DFT results

formula, space group, functional, result
PdPt2Ge4, C2/m, r²SCAN, distance between nearest germanium atoms 2.50 Å; minimum platinum–germanium bond distance d_min 2.50 Å; minimum palladium–germanium bond distance d_min 2.54 Å
Sc2TiCu, P4/mmm, r²SCAN, logarithmic volume derivative of the magnetic moment 1.59; K 76.7 GPa
TaFeSi, P21/m, r²SCAN, net magnetization 0.00 Bohr magnetons per atom
C14 CaAl2, P63/mmc, r²SCAN, main component V_zz of the EFG tensor at Ca 0.09 ×10²¹ V/m²; η_Q(Ca) 0.00; size of the Ca NMR quadrupolar coupling C_Q 0.089 MHz; highest NQR transition frequency for Ca 0.019 MHz
CuIn3Se5, P1, r²SCAN+rVV10, elastic stiffness constant C44 16.3 GPa; elastic stiffness constant C55 27.4 GPa; elastic stiffness constant C66 27.5 GPa; elastic stiffness constant C14 1.1 GPa; elastic stiffness constant C15 0.6 GPa; elastic stiffness constant C16 -0.4 GPa
CrRh2, I4/mmm, r²SCAN, ρ × λ (worst axis) 13.5 ×10⁻¹⁶ Ω m²
Au3Ga, Cmcm, r²SCAN, average Bader volume of Au 19.2 Å^3; average Bader volume of Ga 12.1 Å^3
Ag6Au5Ga, Immm, r²SCAN, ρ × λ (worst axis) 12.5 ×10⁻¹⁶ Ω m²